DFT results

r2SCAN run on KNa2PbF8 (P2/m) finished: calculated least direct gap = 2.49 eV, calculated band gap with spin-orbit coupling = 2.47 eV